Computed values

[TASK] BAl3Sb2As2 (Cmm2): theoretical smallest direct gap = 0.809 eV
[HSE06 hybrid DFT] BaPb4S5 (Immm): theoretical smallest direct gap = 1.643 eV
[rev-vdW-DF2] NS2 (P4_2nm), under 2 GPa pressure: theoretical smallest direct gap = 1.196 eV
[r2SCAN meta-GGA] BaCdH4F8 (F222): theoretical smallest direct gap = 6.535 eV
[N12] SrCu2GeS4 (P3_221), +1.5% strain applied along the [11-20] axis: theoretical smallest direct gap = 1.473 eV
[sX-LDA] HfPtO4 (Cmmm), relaxed from Cmmm: theoretical smallest direct gap = 2.088 eV
[r2SCAN+rVV10] CaNiF6 (R-3): theoretical smallest direct gap = 2.341 eV
[DD-RSH-CAM] YHCl2 (P6_3/mmc): theoretical smallest direct gap = 6.615 eV